Calculated properties

Ni3InGa2 in P6/mmm; r²SCAN; calculated density: 7.96 g cm⁻³; energy above the lowest-energy combination of other phases: 23 meV/atom; cohesion energy: 3.99 eV per atom; total density of states (TDOS) at E_F: 0.36 per eV per atom
ZnCo2Si in P4/mmm; r²SCAN; calculated density: 8.05 g cm⁻³; energy above the lowest-energy combination of other phases: -2 meV/atom; cohesion energy: 4.15 eV per atom; total density of states (TDOS) at E_F: 0.24 per eV per atom
Ni2AsTe in P-6m2; r²SCAN; calculated density: 8.20 g cm⁻³; energy above the lowest-energy combination of other phases: 87 meV/atom; cohesion energy: 3.80 eV per atom; total density of states (TDOS) at E_F: 0.61 per eV per atom
MgLiAsO4 in Pnma; r2SCAN+U; calculated density: 3.75 g cm⁻³
Ti3ZrSi2 in Fmm2; r²SCAN; calculated density: 4.90 g cm⁻³; energy above the lowest-energy combination of other phases: 74 meV/atom; cohesion energy: 5.55 eV per atom; total density of states (TDOS) at E_F: 0.44 per eV per atom
Cu2Pt13Ni3 in P31m; r²SCAN; calculated density: 18.28 g cm⁻³; energy above the lowest-energy combination of other phases: 25 meV/atom; cohesion energy: 5.41 eV per atom; total density of states (TDOS) at E_F: 0.78 per eV per atom
LaRuAl in Pnma; r²SCAN; calculated density: 7.16 g cm⁻³; energy above the lowest-energy combination of other phases: 67 meV/atom; cohesion energy: 5.11 eV per atom; total density of states (TDOS) at E_F: 0.56 per eV per atom
LiPbCu15Zn7Sn8S32 in P1; r2SCANh; calculated density: 4.60 g cm⁻³; energy above the lowest-energy combination of other phases: 25 meV/atom
TiO in P-62m; PBEsol; calculated density: 5.27 g cm⁻³; energy above the lowest-energy combination of other phases: -73 meV/atom; total density of states (TDOS) at E_F: 0.11 per eV per atom; vs experimental value: TiO (phase not stated): density 4.95 g/cm³ (298 K)
Hf3Sr8Ge5O24 in Pm-3m; r²SCAN; calculated density: 6.85 g cm⁻³; cohesion energy: 5.94 eV per atom
BiNaTe2 in Fd-3m; r²SCAN; calculated density: 6.16 g cm⁻³; energy above the lowest-energy combination of other phases: -54 meV/atom; cohesion energy: 2.62 eV per atom
AgAsO3 in F-43m; r²SCAN; calculated density: 6.79 g cm⁻³; energy above the lowest-energy combination of other phases: 62 meV/atom; cohesion energy: 3.78 eV per atom